Calculated properties

Crystal	System	Theory	Remark	Quadrupole coupling C_Q of ¹⁷O [MHz]
amorphous InGaZnO4	O atom (bonded to 1 In, 1 Ga and 2 Zn; 3.63 Å from the defect) at an O vacancy (charge 0; the missing O was bonded to 1 In, 1 Ga and 1 Zn; nearest metals Ga at 1.7 Å, Zn at 1.8 Å, In at 2.4 Å, Zn at 3.2 Å and In at 3.4 Å)	HSE06 on r2SCAN geometries	such values missed their lab check; a learned potential made the glass	-2.87